{"formula": "tetragonal intermetallic Sc2AuIn", "sg": "P4/mmm", "case": "0.5 GPa", "xc": "LDA", "remark": "doubtful", "mean Fermi velocity [10⁵ m/s]": 3.215}
{"formula": "tetragonal intermetallic BeZn2", "sg": "I4/mmm", "xc": "r2SCAN", "remark": "doubtful", "mean Fermi velocity [10⁵ m/s]": 11.29}
{"formula": "L12 PtPd3", "sg": "Pm-3m", "case": "-2% biaxial strain in the (001) plane", "xc": "PBEsol", "remark": "doubtful", "mean Fermi velocity [10⁵ m/s]": 2.630}
{"formula": "IrCu3", "sg": "P-6m2", "xc": "PBEsol", "remark": "doubtful", "mean Fermi velocity [10⁵ m/s]": 4.992}
{"formula": "tetragonal intermetallic Y2PdAg", "sg": "P4/mmm", "xc": "LDA", "remark": "doubtful", "mean Fermi velocity [10⁵ m/s]": 4.649}
{"formula": "Au2Sn", "sg": "I4/mmm", "xc": "vdW-DF3-opt2", "remark": "doubtful", "mean Fermi velocity [10⁵ m/s]": 10.85}
{"formula": "tetragonal intermetallic MgCd2Sn", "sg": "P4/mmm", "xc": "rev-vdW-DF2", "remark": "doubtful", "mean Fermi velocity [10⁵ m/s]": 11.56}
{"formula": "tetragonal intermetallic ScLaYAg", "sg": "P4mm", "xc": "LDA", "remark": "doubtful", "mean Fermi velocity [10⁵ m/s]": 2.574}
{"formula": "Cu2AgZn", "sg": "P4/mmm", "xc": "HSE06", "remark": "doubtful", "mean Fermi velocity [10⁵ m/s]": 12.23}
{"formula": "hexagonal intermetallic IrCuAl2", "sg": "P-6m2", "case": "using the NiCuAl2 cell parameters", "xc": "r2SCAN", "remark": "doubtful", "mean Fermi velocity [10⁵ m/s]": 5.636}
{"formula": "Zr2ReRh", "sg": "P4/mmm", "case": "on the lattice of Zr2FeRh", "xc": "GAM", "remark": "doubtful", "mean Fermi velocity [10⁵ m/s]": 3.961}
{"formula": "FeSi", "sg": "Pm-3m", "case": "+2% biaxial strain in the (110) plane", "xc": "PBEsol", "remark": "doubtful", "mean Fermi velocity [10⁵ m/s]": 1.563}